DFT results

| Crystal | Symmetry | Case | Method | Remark | Result | observed |
|---|---|---|---|---|---|---|
| rutile TiO2 | - | (100) film strained 50% of the way to the lattice of RhO2, space group Pnnm | LDA | not checked against measurements | E(strained) − E(stress-free) 21.9 meV per formula unit; ⟨σ∥⟩ (tension positive) 4.1 GPa; in-plane strain εa imposed through the basal lattice constant (tensile > 0) -1.35 %; c-parameter misfit strain imposed on the film plane (+ tensile, − compressive) 2.43 % | - |
| 4H-carborundum | - | Li on the C site, 4H polytype, quasi-cubic (k) C site, charge -1, Li relaxed off the site, like an interstitial beside a vacancy, no free-carrier scattering, 1e20 defects/cm³ | PBEsol (partly with r2SCAN force constants) + T-matrix and Boltzmann transport | the same calculation in r2SCAN missed its lab check on dopants that give free carriers; from a small supercell, whose images affect the defect strongly | mean phonon-defect scattering rate at 2 THz (mass perturbation only) 0.0026 ns⁻¹; mean phonon-defect scattering rate at 3 THz (mass perturbation only) 0.013 ns⁻¹; mean phonon-defect scattering rate at 4 THz (mass perturbation only) 0.042 ns⁻¹; mean phonon-defect scattering rate at 6 THz (mass perturbation only) 0.23 ns⁻¹; mean phonon-defect scattering rate at 8 THz (mass perturbation only) 0.92 ns⁻¹; mean phonon-defect scattering rate at 12 THz (mass perturbation only) 1.3 ns⁻¹ | - |
| gaseous Ni(PH3) | - | name: (phosphine)nickel | ωB97M-V//ωB97X-D3(BJ) | - | energy of the relaxed cation relative to the cation at the neutral geometry -0.19 eV; energy of the optimised anion relative to the vertically formed anion -0.27 eV | - |
| gas-phase EI fragmentation SnH3(SH) + e⁻ → [SnH2(SH)]⁺ + H + 2e⁻ | - | - | ωB97M-V//ωB97X-D3(BJ) | not checked against measurements | thermochemical threshold Eth(0 K) 10.37 eV | - |
| α-quartz silicon dioxide | P3221 | N–Sn complex (N_O–Sn_Si), charge -1, atom: O with 1 Si at 1.59 Å and 1 Sn at 1.96 Å, 2.0 Å from the defect | r2SCAN | - | O Bader charge q (ground state) -1.47 e; change in O Bader charge relative to the perfect crystal 0.15 e | - |
| Al(111) with 8.2 H/nm² on the terrace | - | etch step *AlH + *H → AlH2(g) (the Al is an adatom, and takes H from the terrace), 1.10 nm² cell | rev-vdW-DF2//r2SCAN+rVV10 | not checked against measurements | activation energy 0.20 eV; reverse barrier height referenced to the adsorbed products 0.53 eV | - |
| aqueous cleavage of the Si-H bond of Si(NH2)3-H (a cluster model of hydrogen-rich nitride or polysilazane) by OH⁻ | - | 3 further explicit waters, etchant at 1 mol/L, associative path | DLPNO-CCSD(T)/CBS//B3LYP-D4 plus ωB97M-V/SMD solvation | this method missed its lab check | free energy of activation ΔG_act (25 °C, max. rise from reactants or any prior minimum) 67.9 kJ mol⁻¹; per-bond log10 TST rate (rate in s⁻¹) for 1 M etchant at T = 25 °C 0.9 | - |
| isolated slab with 6 metal-atom layers built from bulk P42/nmc ZrO2 in the (110) orientation | - | indexed on a 3.6 × 3.6 × 5.2 Å cell, with 1 × (O replaced by 2 F) on each face per 26 Å² cell | LDA on r2SCAN+rVV10 geometries | not checked against measurements; it may have no barrier to the lower form; only metastable | surface energy per unit area (mean of both faces, relative to the crystal and free HF and H2O at 0 K) 0.42 J/m^2; formation energy relative to bulk monoclinic P21/c and gas-phase HF and H2O at 0 K 169.4 meV per cation; E(products) − E(reactants) per O replaced by 2 F when the clean slab reacts with HF and liberates H2O -2.866 eV; unsigned vacuum potential jump ΔV_vac between opposite faces 0.04 eV | - |
| gas-phase electron-impact dissociative ionization e + SnF(OH)2 → SnF(OH)⁺ + OH + 2e | - | - | B2GP-PLYP-D3(BJ)//ωB97X-D3(BJ) | not checked against measurements | thermochemical threshold Eth(0 K) 11.88 eV | - |
| one added water molecule (whole or as two hydroxyls) in amorphous Ga-Zn oxide (Ga:Zn = 1:5) | - | at a site beside a void where it rests at charge 0 as two hydroxyls, with O bonded to Ga at 1.90 Å, Zn at 2.01 Å, Zn at 2.10 Å, and O bonded to Zn at 1.95 Å, Zn at 2.06 Å | r2SCAN | a learned potential made the glass; not checked against measurements, and a related check on crystals missed; one site in one model; includes a lasting rearrangement of the glass | E(2 OH) − E(intact molecule) -0.50 eV | - |
| the gas-phase dissociative ionization e⁻ + VCl2 → VCl⁺ + Cl + 2 e⁻ | - | - | PBE0-D3(BJ)//ωB97X-D3(BJ) | not checked against measurements | thermochemical threshold Eth(0 K) 12.20 eV | - |
| β-Si3N4(0001) with 6.0 NH2 and 6.0 NH per nm² | - | O atom (bonded to H and C; accepting an H bond from N, donating an H bond to O) of intact adsorbed hexafluoroacetylacetone (enol), coverage 0.67 per nm² | r2SCAN ΔSCF on r2SCAN+rVV10 geometries | not checked against measurements; at best metastable, as a reacted form is lower | core-level O 1s binding-energy shift (relative to O bonded to H and C in gaseous Hhfac) -4.41 eV; initial-state part of the O 1s shift (relative to O bonded to H and C in gaseous Hhfac) -3.49 eV; final-state (screening) part of the O 1s shift (relative to O bonded to H and C in gaseous Hhfac) -0.92 eV | - |
| B in place of one Ti atom 1.0 Å below the Si-terminated C49-TiSi2(021) surface | - | axes a < c < b, B relaxes off the site | rev-vdW-DF2 | this method missed its lab check on pure metals; the real surface would probably be partly covered by its own adatoms; a host atom moved far off its site; metastable, as a structure with a displaced host atom lies lower | B-on-Ti defect formation energy E_f (chemical potentials: gas-phase BH3 − 3/2 H2 for B, elemental solid for Ti) 2.10 eV | - |
| gaseous Ru(CO)4(PF3) | - | name: tetracarbonyl(trifluorophosphine)ruthenium | ωB97X-D3(BJ) | - | Ru(center)–C(ligand) distance 1.948 angstrom; Ru–P distance 2.210 angstrom; smallest angle between two Ru–C bonds at the same Ru atom 90 °; maximum C–Ru–C valence angle 178 °; θ_min(C–Ru–P) 91 °; largest carbon–ruthenium–phosphorus bond angle 118 ° | - |
| a free-standing (11-20) film of 3 cation layers cut from wurtzite (P63mc) AlN | - | bare | r2SCAN+rVV10 | not checked against measurements; the k-mesh can miss a band edge | average ionization potential of the two surfaces 5.56 eV; E_vac − E_CBM averaged over both faces 3.04 eV; computed E_gap (counting any surface states) 2.52 eV | - |
| Co substituting for Ru at the Σ3 (111)[1-10] symmetric tilt grain boundary in CsCl-type RuAl | - | 1.62 solute atoms per nm² | r2SCAN + Landauer transport | this method missed its lab check on pure metals' clean boundaries; the functionals differ widely on the added resistance; what a magnetic solute adds depends strongly on the functional; the functionals differ on the solute's moment; may not be converged | spin-up resistance-area product 3.04 fΩ m²; AR_↓ 3.43 fΩ m² | - |
| tungsten silicide | - | (3 2 -1) surface plane, C11b structure, unreconstructed, vicinal to (110), second lowest-energy edge termination in PBEsol at midway chemical potentials, whose least coordinated atom is Si with 5 neighbours, with 1 more Si atom per period than the crystal and its terraces would have | RPBE on rescaled PBEsol geometries | not checked against measurements | electron work function 4.62 eV | - |
| gas-phase dissociative ionization e⁻ + AsH(NHMe)2 → As(NHMe)2 + H⁺ + 2 e⁻ | - | - | PBE0-D3(BJ)//ωB97X-D3(BJ) | not checked against measurements | thermochemical threshold Eth(0 K) 16.46 eV | - |
| isolated neutral He–Mo atom pair | - | lowest electronic state found, relative to the separate atoms | scalar-relativistic ωB97M-V | not checked against measurements | interatomic potential at 0.7 Å 73.11 eV; interatomic potential at 0.8 Å 46.12 eV; interatomic potential at 0.9 Å 30.01 eV; interatomic potential at 1 Å 19.72 eV; interatomic potential at 1.1 Å 12.84 eV; interatomic potential at 1.2 Å 8.399 eV | - |
| amorphous multicomponent oxide with In, Ga and Zn cations in a mole ratio of 4:1:1 | - | O atom (bonded to 1 In, 2 Ga and 1 Zn; 2.68 Å from the defect) at interstitial H (charge +1; as a hydroxyl; nearest metals Ga at 2.4 Å, In at 2.7 Å, In at 2.7 Å, Ga at 2.9 Å and Ga at 3.1 Å) | r2SCAN | such values missed their lab check; a learned potential made the glass | electric quadrupole coupling constant C_Q of the O-17 nucleus 4.28 MHz; EFG asymmetry parameter η 0.34 | - |
| isolated neutral Ca–W atom pair | - | lowest electronic state found, head-on collision, by centre-of-mass energy | scalar-relativistic LDA | not checked against measurements | closest-approach distance at 300 eV 0.838 angstrom; closest-approach distance at 1000 eV 0.610 angstrom; closest-approach distance at 3000 eV 0.4346 angstrom | - |
| reaction Ru(cymene)(chd)* + O* → Ru(cyclo[CH2CHCHCHCHCH])(cymene)* + OH* on Ru(10-11) | - | chd: 1,3-cyclohexadiene, cymene: p-cymene | rev-vdW-DF2 | - | TS C···H distance (bond cleavage) 1.41 angstrom; transition-state H–O distance for the bond being formed 1.22 angstrom; imaginary frequency of the transition state (magnitude, rigid slab) 1342 cm^-1; q_ads(TS), net Bader charge -0.92 e; ΔE_ZPE‡ for the forward reaction -0.20 eV | - |
| aqueous conversion of [Zn(C4H4O6)(H2O)5] (octahedral, singlet, ligand bound by 1 carboxyl O, protonated at alcohol O ×2) to [Zn(C4H4O6)(H2O)3] (octahedral, singlet, ligand bound by 1 alcohol OH and 2 carboxyl O, protonated at alcohol O and coordinated alcohol O) | - | balanced by liquid water; ligand, in any protonation state: L-tartrate | r2SCAN-D4/SMD//B3LYP-D4 with no outer waters | not checked against measurements | standard free energy change ΔG° at 25 °C 2.0 kJ mol⁻¹ | - |
| bare Pt(111) | - | MoCl5 adsorbed on a full inhibitor layer of bis(dimethylamino)dimethylsilane (bound by SiMe2(NMe2)2 → SiC6H17N2* + ½ H2; 1.2 per nm²), 1.67 nm² cell | rev-vdW-DF2//r2SCAN+rVV10 | not checked against measurements; its electronic state is in doubt | adsorption energy for molecular (undissociated) adsorption, negative if favourable -3.04 eV | - |
| Ga2O3 with an amorphous structure | - | Ga atom (bonded to 5 O; to 4 O without the defect; 2.72 Å from the defect) at interstitial H (charge -1; as a hydroxyl; nearest metals Ga at 2.4 Å, Ga at 2.6 Å, Ga at 2.7 Å, Ga at 2.8 Å and Ga at 2.9 Å) | LAK on r2SCAN geometries | such values missed their lab check; a learned potential made the glass; metals trap two of the electrons, and in HSE06 such forms are almost never as stable as charge +1; includes a lasting rearrangement of the glass | ⁷¹Ga C_Q -14.8 MHz | - |
| dissociative electron attachment to gas-phase WBr5 yielding WBr4⁻ + Br | - | - | r2SCAN-D4//ωB97X-D3(BJ) | not checked against measurements | thermochemical threshold Eth(0 K) 0.10 eV | - |
| amorphous Al2O3 surface bearing 7.2 OH groups per nm² | - | reaction O-[C4H12NSi]* + HfCl4 → O-HfCl3* + [C4H12NSi]Cl at a full inhibitor layer of bis(dimethylamino)dimethylsilane (bound by SiMe2(NMe2)2 + H* → SiC4H12N* + C2H7N; 1.8 per nm²), 1.11 nm² cell, gas at 10 Pa | transition-state theory on ωB97M-V//r2SCAN+rVV10 | not checked against measurements; an unconfirmed saddle; one patch of a glass that a learned potential made; the separated products may be too high; the slab has a lower form; with estimated vibrations | log10 of the net rate per site in s⁻¹ at 150 °C, ignoring competing reactions -12.3; log10 of the net rate per site in s⁻¹ at 250 °C, ignoring competing reactions -7.5; log10 of the net rate per site in s⁻¹ at 350 °C, ignoring competing reactions -5.3 | - |
| molybdenum | Im-3m | (701)-oriented surface, unreconstructed, vicinal to (100) | r2SCAN+rVV10 on rescaled PBEsol geometries | not checked against measurements | surface energy per unit area 3.82 J/m^2 | Mo (Im-3m): mean surface energy = 1.96 J/m² (solid at melting point) |
| amorphous InGaZnO4 with 6.9 OH per nm² | - | reaction O-Si(OEt)3* + H2O → O-Si(OH)(OEt)2* + EtOH (co-reactant's ligand exchange; following O-H* + Si(OEt)4 → O-Si(OEt)3* + EtOH; the grafted Si is bonded to one O of the surface), 1.16 nm² cell | transition-state theory on RPBE//r2SCAN+rVV10 | r2SCAN+rVV10 missed its lab check on barriers; one patch of a glass that a learned potential made; the barrier may be largely the molecule's release from another site | base-10 logarithm of the per-site rate (s⁻¹, per free site) of barrier crossing from the gas at 1 Torr and 100 °C -14.2; base-10 logarithm of the per-site rate (s⁻¹, per free site) of barrier crossing from the gas at 1 Torr and 200 °C -11.1; base-10 logarithm of the per-site rate (s⁻¹, per free site) of barrier crossing from the gas at 1 Torr and 300 °C -9.0; base-10 logarithm of the per-site rate (s⁻¹, per free site) of barrier crossing from the gas at 1 Torr and 400 °C -7.5 | - |
| AlBrCl2 on Al-terminated γ-TiAl(110) | - | - | detailed balance with unit sticking on RPBE//rev-vdW-DF2 | the same calculation in rev-vdW-DF2 missed its lab check on binding energies | log10 k_des(200 °C) in s⁻¹ 4.8; log10 k_des(300 °C) in s⁻¹ 6.9; log10 k_des(400 °C) in s⁻¹ 8.3 | - |
| otherwise uncovered (110) surface of GaAs | - | reaction H* + H* → H2(g) (recombinative desorption) at two top atoms that surface each other across a trough (Ga-H and As-H), 1.35 nm² cell | r2SCAN+rVV10 | - | QTAIM (Bader) charge of the reacting Ga atom at the transition state 0.78 e; QTAIM (Bader) charge of the reacting As atom at the transition state -0.55 e | - |
| gaseous (CH2SiCl2)2 | - | name: 1,1,3,3-tetrachloro-1,3-disilacyclobutane | ωB97M-V//ωB97X-D3(BJ) | - | energy of the relaxed cation relative to the cation at the neutral geometry -0.56 eV | - |